Calculated properties

## Y5Mg4In (space group P4/mmm)
r²SCAN results
formation energy: -0.2 eV/atom

## tetragonal NiPt<sub>6</sub>In intermetallic (space group P4/mmm)
r²SCAN results
formation energy: -0.2 eV/atom

## InAs3O9 (space group Cc)
r²SCAN results
formation energy: -1.4 eV/atom

## Ta3CrB8 (space group P6/mmm)
r²SCAN results
formation energy: -0.6 eV/atom